| crystal | functional | remark | reaction energy (each species adsorbed separately) [eV] |
|---|---|---|---|
| the reaction cyclo[C(CHCH)CHCHCHCH]* → cyclo[C(CCH)CHCHCHCH]* + H* on Mo(110) | r2SCAN+rVV10//rev-vdW-DF2 | not checked against measurements | -0.46 |
| step with initial state cyclo[C(C)CCCCHCH]* and final state CC(C)CHCHCC* on Ru (10-15) | rev-vdW-DF2 | not checked against measurements | -0.89 |